Calculated properties

When Al2O6SrZr in P4/mmm is calculated with MACE-MPA-0 (machine-learned potential), the single-crystal elastic constant C44 is 134.1 GPa.

We ran GFN1-xTB (tight binding) on wurtzite BeTe in P63mc and found that its single-crystal elastic constant C44 is 49.70 GPa.

We ran PET-OMAD-S (machine-learned potential) on AsBiGaIn in R3m (on the lattice of InGaAsSb) and found that its single-crystal elastic constant C44 is 16.29 GPa, its Poisson's ratio (Voigt–Reuss–Hill average) is 0.346, its polycrystalline longitudinal elastic wave velocity v_l is 3.505 km s⁻¹, its transverse acoustic velocity v_T in polycrystalline form is 1.702 km s⁻¹ and its Debye characteristic temperature from elastic data is 186.7 K.

We ran PET-MAD-S 1.6 (machine-learned potential) on Li2AgHF2 in P-3m1 and found that its single-crystal elastic constant C44 is 6.54 GPa.

When BGaSb2 in P-4m2 is calculated with r2SCAN, the single-crystal elastic constant C44 is 59.85 GPa, the Poisson's ratio (Voigt–Reuss–Hill average) is 0.219, the Vickers hardness predicted by an empirical model is 7.548 GPa, the polycrystalline longitudinal elastic wave velocity v_l is 4.895 km s⁻¹, the transverse acoustic velocity v_T in polycrystalline form is 2.936 km s⁻¹ and the Debye characteristic temperature from elastic data is 339.1 K.

When hexagonal GaTe in P6_3/mmc is calculated with PBE+D3(BJ), the single-crystal elastic constant C44 is 10.72 GPa, the Poisson's ratio (Voigt–Reuss–Hill average) is 0.236 and the near-Fermi-level density of states (DOS, window half-width ≈ 0.2 eV) is 0.016 states/eV per atom.

When Ge5Si9 in R3m is calculated with PET-MAD-S 1.6 (machine-learned potential), the single-crystal elastic constant C44 is 44.86 GPa, the Poisson's ratio (Voigt–Reuss–Hill average) is 0.243, the Vickers hardness predicted by an empirical model is 7.590 GPa, the polycrystalline longitudinal elastic wave velocity v_l is 6.527 km s⁻¹, the transverse acoustic velocity v_T in polycrystalline form is 3.804 km s⁻¹ and the Debye characteristic temperature from elastic data is 455.1 K.

When IMgScSe2 in I-4m2 is calculated with PET-MAD-S 1.6+D3(BJ) (machine-learned potential), the single-crystal elastic constant C44 is 13.29 GPa, the Poisson's ratio (Voigt–Reuss–Hill average) is 0.348, the polycrystalline longitudinal elastic wave velocity v_l is 4.022 km s⁻¹, the transverse acoustic velocity v_T in polycrystalline form is 1.940 km s⁻¹ and the Debye characteristic temperature from elastic data is 211.4 K.

We ran PET-OMat-S (machine-learned potential) on MnO4Rb6 in P6_3mc (remark: not the ground state) and found that its single-crystal elastic constant C44 is 9.41 GPa, its Poisson's ratio (Voigt–Reuss–Hill average) is 0.301, its polycrystalline longitudinal elastic wave velocity v_l is 3.089 km s⁻¹, its transverse acoustic velocity v_T in polycrystalline form is 1.648 km s⁻¹ and its Debye characteristic temperature from elastic data is 192.7 K.

We ran LDA on rock-salt SeY in Fm-3m and found that its single-crystal elastic constant C44 is 16.54 GPa.

We ran r2SCAN on B2 ScCu in Pm-3m and found that its single-crystal elastic constant C44 is 51.29 GPa, its Poisson's ratio (Voigt–Reuss–Hill average) is 0.302, its polycrystalline longitudinal elastic wave velocity v_l is 5.394 km s⁻¹, its transverse acoustic velocity v_T in polycrystalline form is 2.872 km s⁻¹ and its Debye characteristic temperature from elastic data is 372.1 K.

When TaNbO4 in P-421m is calculated with MACE-MPA-0 (machine-learned potential), the single-crystal elastic constant C44 is 69.13 GPa, the Poisson's ratio (Voigt–Reuss–Hill average) is 0.366, the polycrystalline longitudinal elastic wave velocity v_l is 6.710 km s⁻¹, the transverse acoustic velocity v_T in polycrystalline form is 3.087 km s⁻¹ and the Debye characteristic temperature from elastic data is 450.8 K.